Compound, System, Functional, Remark, Result
amorphous In-Ga-Zn oxide (In:Ga:Zn = 5:1:6), hydroxyl's O at an O vacancy holding two H (charge +2), LAK on r2SCAN geometries, such values missed their lab check; a learned potential made the glass; some sites include a lasting rearrangement of the glass, size of the quadrupole coupling C_Q of ¹⁷O (mean over 4 sites) 3.75 MHz; size of the quadrupole coupling C_Q of ¹⁷O (lowest of 4 sites) 3.04 MHz; size of the quadrupole coupling C_Q of ¹⁷O (highest of 4 sites) 4.12 MHz; scatter (1σ) of the size of the quadrupole coupling C_Q of ¹⁷O (over 4 sites) 0.51 MHz
a-In–Ga–Zn–O with cation ratio In:Ga:Zn = 1:1:2, O atom (of those within 4 Å) whose 1s level changes most at an O vacancy holding two H (charge 0), LAK on r2SCAN geometries, such values missed their lab check; a learned potential made the glass; some sites include a lasting rearrangement of the glass, size of the quadrupole coupling C_Q of ¹⁷O (mean over 5 sites) 2.94 MHz; size of the quadrupole coupling C_Q of ¹⁷O (lowest of 5 sites) 1.64 MHz; size of the quadrupole coupling C_Q of ¹⁷O (highest of 5 sites) 5.01 MHz; scatter (1σ) of the size of the quadrupole coupling C_Q of ¹⁷O (over 5 sites) 1.50 MHz
a-InGaZnO4 cooled at a rate of 270 × 10¹² K/s, O atom (of those within 4 Å) whose 1s level changes most at an O vacancy (charge 0), HSE06 on r2SCAN geometries, such values missed their lab check; a learned potential made the glass; some sites may ionize in a larger cell; some sites aren't minima in HSE06; some sites include a lasting rearrangement of the glass, "size of the quadrupole coupling C_Q of ¹⁷O (mean over the 3 sites where it's bonded to 2 In and 2 Zn) 2.42 MHz; size of the quadrupole coupling C_Q of ¹⁷O (mean over the 4 sites where it's bonded to 3 In) 4.37 MHz; size of the quadrupole coupling C_Q of ¹⁷O (mean over the 3 sites where it's bonded to 1 In, 1 Ga and 1 Zn) 5.15 MHz"
amorphous In-Ga oxide (In:Ga = 1:2), O atom (of those within 4 Å) whose 1s level changes most at interstitial H (charge -1), r²SCAN, such values missed their lab check; a learned potential made the glass; some sites include a lasting rearrangement of the glass; most sites probably have a lower form, size of the quadrupole coupling C_Q of ¹⁷O (mean over 8 sites) 4.62 MHz; size of the quadrupole coupling C_Q of ¹⁷O (lowest of 8 sites) 2.61 MHz; size of the quadrupole coupling C_Q of ¹⁷O (highest of 8 sites) 5.96 MHz; scatter (1σ) of the size of the quadrupole coupling C_Q of ¹⁷O (over 8 sites) 1.43 MHz
amorphous ternary oxide containing gallium and zinc in a mole ratio of 1 to 2, O atom (of those within 4 Å) whose 1s level changes most at an O vacancy (charge +2), r²SCAN, such values missed their lab check; a learned potential made the glass; most sites include a lasting rearrangement of the glass, size of the quadrupole coupling C_Q of ¹⁷O (mean over 7 sites) 3.53 MHz; size of the quadrupole coupling C_Q of ¹⁷O (lowest of 7 sites) 2.40 MHz; size of the quadrupole coupling C_Q of ¹⁷O (highest of 7 sites) 5.36 MHz; scatter (1σ) of the size of the quadrupole coupling C_Q of ¹⁷O (over 7 sites) 1.31 MHz
amorphous ternary oxide containing indium and gallium in a mole ratio of 2 to 1, hydroxyl's O at interstitial H (charge +1), LAK on r2SCAN geometries, such values missed their lab check; a learned potential made the glass; some sites include a lasting rearrangement of the glass, size of the quadrupole coupling C_Q of ¹⁷O (mean over 8 sites) 5.26 MHz; size of the quadrupole coupling C_Q of ¹⁷O (lowest of 8 sites) 3.84 MHz; size of the quadrupole coupling C_Q of ¹⁷O (highest of 8 sites) 7.21 MHz; scatter (1σ) of the size of the quadrupole coupling C_Q of ¹⁷O (over 8 sites) 1.04 MHz; size of the quadrupole coupling C_Q of ¹⁷O (mean over the 3 sites where it's bonded to 3 In) 4.96 MHz; size of the quadrupole coupling C_Q of ¹⁷O (mean over the 3 sites where it's bonded to 1 In and 2 Ga) 5.00 MHz
a-In–Ga–Zn–O with cation ratio In:Ga:Zn = 1:4:1, O atom (of those within 4 Å) whose 1s level changes most at interstitial H (charge -1), LAK on r2SCAN geometries, such values missed their lab check; a learned potential made the glass; some sites include a lasting rearrangement of the glass; most sites probably have a lower form, size of the quadrupole coupling C_Q of ¹⁷O (mean over 8 sites) 4.88 MHz; size of the quadrupole coupling C_Q of ¹⁷O (lowest of 8 sites) 3.48 MHz; size of the quadrupole coupling C_Q of ¹⁷O (highest of 8 sites) 5.55 MHz; scatter (1σ) of the size of the quadrupole coupling C_Q of ¹⁷O (over 8 sites) 0.64 MHz
a-In–Ga–Zn–O with cation ratio In:Ga:Zn = 4:1:1, O atom (of those within 4 Å) whose 1s level changes most at an O vacancy holding one H (charge -1; with two electrons trapped on metals), HSE06 on r2SCAN geometries, such values missed their lab check; a learned potential made the glass; most sites may ionize in a larger cell; some sites aren't minima in HSE06; some sites include a lasting rearrangement of the glass; most sites are probably less stable than at charge +1, size of the quadrupole coupling C_Q of ¹⁷O (mean over 10 sites) 3.69 MHz; size of the quadrupole coupling C_Q of ¹⁷O (lowest of 10 sites) 1.04 MHz; size of the quadrupole coupling C_Q of ¹⁷O (highest of 10 sites) 6.16 MHz; scatter (1σ) of the size of the quadrupole coupling C_Q of ¹⁷O (over 10 sites) 1.60 MHz
amorphous ternary oxide containing indium and gallium in a mole ratio of 1 to 1, O atom (of those within 4 Å) whose 1s level changes most at an O vacancy holding one H (charge +1), LAK on r2SCAN geometries, such values missed their lab check; a learned potential made the glass; some sites include a lasting rearrangement of the glass, size of the quadrupole coupling C_Q of ¹⁷O (mean over 12 sites) 3.64 MHz; size of the quadrupole coupling C_Q of ¹⁷O (lowest of 12 sites) 1.44 MHz; size of the quadrupole coupling C_Q of ¹⁷O (highest of 12 sites) 5.70 MHz; scatter (1σ) of the size of the quadrupole coupling C_Q of ¹⁷O (over 12 sites) 1.49 MHz
a-In–Ga–Zn–O with cation ratio In:Ga:Zn = 2:2:1, O atom (of those within 4 Å) whose 1s level changes most at interstitial H (charge -1), r²SCAN, such values missed their lab check; a learned potential made the glass; some sites aren't minima in HSE06; some sites include a lasting rearrangement of the glass; most sites probably have a lower form, size of the quadrupole coupling C_Q of ¹⁷O (mean over 32 sites) 4.05 MHz; size of the quadrupole coupling C_Q of ¹⁷O (lowest of 32 sites) 1.38 MHz; size of the quadrupole coupling C_Q of ¹⁷O (highest of 32 sites) 6.19 MHz; scatter (1σ) of the size of the quadrupole coupling C_Q of ¹⁷O (over 32 sites) 1.41 MHz; size of the quadrupole coupling C_Q of ¹⁷O (mean over the 3 sites where it's bonded to 2 In and 1 Ga) 4.94 MHz; size of the quadrupole coupling C_Q of ¹⁷O (mean over the 3 sites where it's bonded to 3 In) 4.98 MHz
a-In–Ga–Zn–O with cation ratio In:Ga:Zn = 10:1:1, O atom (of those within 4 Å) whose 1s level changes most at an O vacancy holding one H (charge -1; with two electrons trapped on metals), LAK on r2SCAN geometries, such values missed their lab check; a learned potential made the glass; most sites may ionize in a larger cell; some sites include a lasting rearrangement of the glass; most sites are probably less stable than at charge +1, size of the quadrupole coupling C_Q of ¹⁷O (mean over 9 sites) 3.56 MHz; size of the quadrupole coupling C_Q of ¹⁷O (lowest of 9 sites) 0.58 MHz; size of the quadrupole coupling C_Q of ¹⁷O (highest of 9 sites) 5.76 MHz; scatter (1σ) of the size of the quadrupole coupling C_Q of ¹⁷O (over 9 sites) 1.56 MHz
amorphous ternary oxide containing gallium and zinc in a mole ratio of 1 to 1, hydroxyl's O at interstitial H (charge -1; with two electrons trapped on metals), HSE06 on r2SCAN geometries, such values missed their lab check; a learned potential made the glass; some sites may ionize in a larger cell; most sites include a lasting rearrangement of the glass; most sites are probably less stable than at charge +1, size of the quadrupole coupling C_Q of ¹⁷O (mean over 8 sites) 6.23 MHz; size of the quadrupole coupling C_Q of ¹⁷O (lowest of 8 sites) 4.61 MHz; size of the quadrupole coupling C_Q of ¹⁷O (highest of 8 sites) 7.17 MHz; scatter (1σ) of the size of the quadrupole coupling C_Q of ¹⁷O (over 8 sites) 0.99 MHz
amorphous In-Ga-Zn oxide (In:Ga:Zn = 1:3:6), hydroxyl's O at interstitial H (charge +1), HSE06 on r2SCAN geometries, such values missed their lab check; a learned potential made the glass; some sites aren't minima in HSE06; some sites include a lasting rearrangement of the glass, size of the quadrupole coupling C_Q of ¹⁷O (mean over 15 sites) 5.48 MHz; size of the quadrupole coupling C_Q of ¹⁷O (lowest of 15 sites) 2.67 MHz; size of the quadrupole coupling C_Q of ¹⁷O (highest of 15 sites) 7.55 MHz; scatter (1σ) of the size of the quadrupole coupling C_Q of ¹⁷O (over 15 sites) 1.49 MHz; size of the quadrupole coupling C_Q of ¹⁷O (mean over the 3 sites where it's bonded to 1 Ga and 1 Zn) 6.54 MHz; size of the quadrupole coupling C_Q of ¹⁷O (mean over the 3 sites where it's bonded to 1 In and 2 Zn) 4.56 MHz
amorphous ternary oxide containing indium and gallium in a mole ratio of 3 to 1, O atom (of those within 4 Å) whose 1s level changes most at an O vacancy holding two H (charge 0), HSE06 on r2SCAN geometries, such values missed their lab check; a learned potential made the glass, size of the quadrupole coupling C_Q of ¹⁷O (mean over 4 sites) 3.40 MHz; size of the quadrupole coupling C_Q of ¹⁷O (lowest of 4 sites) 2.31 MHz; size of the quadrupole coupling C_Q of ¹⁷O (highest of 4 sites) 5.92 MHz; scatter (1σ) of the size of the quadrupole coupling C_Q of ¹⁷O (over 4 sites) 1.70 MHz
a-In–Ga–Zn–O with cation ratio In:Ga:Zn = 1:3:2, O atom (of those within 4 Å) whose 1s level changes most at an O vacancy (charge +2), HSE06 on r2SCAN geometries, such values missed their lab check; a learned potential made the glass; some sites include a lasting rearrangement of the glass, "size of the quadrupole coupling C_Q of ¹⁷O (mean over the 3 sites where it's bonded to 1 In and 2 Ga) 5.40 MHz; size of the quadrupole coupling C_Q of ¹⁷O (mean over the 3 sites where it's bonded to 1 In, 2 Ga and 1 Zn) 2.34 MHz"
a-In–Ga–Zn–O with cation ratio In:Ga:Zn = 2:3:1, O atom (of those within 4 Å) whose 1s level changes most at an O vacancy holding one H (charge +1), HSE06 on r2SCAN geometries, such values missed their lab check; a learned potential made the glass; some sites include a lasting rearrangement of the glass, size of the quadrupole coupling C_Q of ¹⁷O (mean over 6 sites) 5.56 MHz; size of the quadrupole coupling C_Q of ¹⁷O (lowest of 6 sites) 4.97 MHz; size of the quadrupole coupling C_Q of ¹⁷O (highest of 6 sites) 6.02 MHz; scatter (1σ) of the size of the quadrupole coupling C_Q of ¹⁷O (over 6 sites) 0.36 MHz
amorphous ternary oxide containing indium and zinc in a mole ratio of 1 to 3, O atom (of those within 4 Å) whose 1s level changes most at an O vacancy (charge 0), HSE06 on r2SCAN geometries, such values missed their lab check; a learned potential made the glass; most sites may ionize in a larger cell; some sites aren't minima in HSE06; some sites include a lasting rearrangement of the glass, size of the quadrupole coupling C_Q of ¹⁷O (mean over 16 sites) 2.60 MHz; size of the quadrupole coupling C_Q of ¹⁷O (lowest of 16 sites) 1.00 MHz; size of the quadrupole coupling C_Q of ¹⁷O (highest of 16 sites) 4.41 MHz; scatter (1σ) of the size of the quadrupole coupling C_Q of ¹⁷O (over 16 sites) 0.84 MHz; size of the quadrupole coupling C_Q of ¹⁷O (mean over the 3 sites where it's bonded to 3 In and 1 Zn) 2.59 MHz; size of the quadrupole coupling C_Q of ¹⁷O (mean over the 8 sites where it's bonded to 1 In and 3 Zn) 2.48 MHz
amorphous In-Ga-Zn oxide (In:Ga:Zn = 2:1:1), O atom (of those within 4 Å) whose 1s level changes most at an O vacancy (charge +2), LAK on r2SCAN geometries, such values missed their lab check; a learned potential made the glass; some sites aren't minima in HSE06; some sites include a lasting rearrangement of the glass, "size of the quadrupole coupling C_Q of ¹⁷O (mean over 26 sites) 3.42 MHz; size of the quadrupole coupling C_Q of ¹⁷O (lowest of 26 sites) 0.49 MHz; size of the quadrupole coupling C_Q of ¹⁷O (highest of 26 sites) 5.99 MHz; scatter (1σ) of the size of the quadrupole coupling C_Q of ¹⁷O (over 26 sites) 1.34 MHz; size of the quadrupole coupling C_Q of ¹⁷O (mean over the 3 sites where it's bonded to 2 In and 1 Ga) 4.85 MHz; size of the quadrupole coupling C_Q of ¹⁷O (mean over the 3 sites where it's bonded to 2 In, 1 Ga and 1 Zn) 3.36 MHz"
amorphous ternary oxide containing gallium and zinc in a mole ratio of 5 to 1, O atom (of those within 4 Å) whose 1s level changes most at an O vacancy (charge +2), LAK on r2SCAN geometries, such values missed their lab check; a learned potential made the glass; some sites include a lasting rearrangement of the glass, size of the quadrupole coupling C_Q of ¹⁷O (mean over 7 sites) 4.65 MHz; size of the quadrupole coupling C_Q of ¹⁷O (lowest of 7 sites) 3.23 MHz; size of the quadrupole coupling C_Q of ¹⁷O (highest of 7 sites) 6.00 MHz; scatter (1σ) of the size of the quadrupole coupling C_Q of ¹⁷O (over 7 sites) 1.10 MHz
amorphous ternary oxide containing indium and zinc in a mole ratio of 1 to 5, O atom (of those within 4 Å) whose 1s level changes most at an O vacancy (charge +2), LAK on r2SCAN geometries, such values missed their lab check; a learned potential made the glass; some sites include a lasting rearrangement of the glass, size of the quadrupole coupling C_Q of ¹⁷O (mean over 8 sites) 2.34 MHz; size of the quadrupole coupling C_Q of ¹⁷O (lowest of 8 sites) 1.45 MHz; size of the quadrupole coupling C_Q of ¹⁷O (highest of 8 sites) 3.44 MHz; scatter (1σ) of the size of the quadrupole coupling C_Q of ¹⁷O (over 8 sites) 0.66 MHz; size of the quadrupole coupling C_Q of ¹⁷O (mean over the 3 sites where it's bonded to 1 In and 3 Zn) 2.90 MHz; size of the quadrupole coupling C_Q of ¹⁷O (mean over the 4 sites where it's bonded to 4 Zn) 1.87 MHz
a-In–Ga–Zn–O with cation ratio In:Ga:Zn = 4:2:3, hydroxyl's O at interstitial H (charge -1; with two electrons trapped on metals), r²SCAN, such values missed their lab check; a learned potential made the glass; most sites may ionize in a larger cell; some sites include a lasting rearrangement of the glass; most sites are probably less stable than at charge +1, size of the quadrupole coupling C_Q of ¹⁷O (mean over the 5 sites where it's bonded to 2 In and 1 Zn) 5.11 MHz; size of the quadrupole coupling C_Q of ¹⁷O (mean over the 3 sites where it's bonded to 3 In) 5.12 MHz; size of the quadrupole coupling C_Q of ¹⁷O (mean over the 4 sites where it's bonded to 1 In and 2 Zn) 5.22 MHz
a-In–Ga–Zn–O with cation ratio In:Ga:Zn = 2:1:2, hydroxyl's O at interstitial H (charge -1; with two electrons trapped on metals), HSE06 on r2SCAN geometries, such values missed their lab check; a learned potential made the glass; most sites may ionize in a larger cell; some sites aren't minima in HSE06; most sites include a lasting rearrangement of the glass; most sites are probably less stable than at charge +1, size of the quadrupole coupling C_Q of ¹⁷O (mean over the 3 sites where it's bonded to 1 In and 2 Zn) 5.61 MHz
a-In–Ga–Zn–O with cation ratio In:Ga:Zn = 1:1:4, hydroxyl's O at interstitial H (charge +1), LAK on r2SCAN geometries, such values missed their lab check; a learned potential made the glass; some sites include a lasting rearrangement of the glass, size of the quadrupole coupling C_Q of ¹⁷O (mean over the 3 sites where it's bonded to 3 Zn) 5.22 MHz
a-In–Ga–Zn–O with cation ratio In:Ga:Zn = 3:1:1, hydroxyl's O at interstitial H (charge -1; with two electrons trapped on metals), HSE06 on r2SCAN geometries, such values missed their lab check; a learned potential made the glass; most sites may ionize in a larger cell; most sites include a lasting rearrangement of the glass; most sites are probably less stable than at charge +1, size of the quadrupole coupling C_Q of ¹⁷O (mean over 15 sites) 6.05 MHz; size of the quadrupole coupling C_Q of ¹⁷O (lowest of 15 sites) 3.06 MHz; size of the quadrupole coupling C_Q of ¹⁷O (highest of 15 sites) 7.64 MHz; scatter (1σ) of the size of the quadrupole coupling C_Q of ¹⁷O (over 15 sites) 1.19 MHz; size of the quadrupole coupling C_Q of ¹⁷O (mean over the 5 sites where it's bonded to 2 In) 6.59 MHz; size of the quadrupole coupling C_Q of ¹⁷O (mean over the 3 sites where it's bonded to 2 In and 1 Zn) 5.07 MHz